Calculated properties

FeTlF6 (space group R-3) | r2SCAN meta-GGA | lattice constant a 5.145 Å | density 5.655 g/cm³ | mean distance to the nearest neighbour 1.961 Å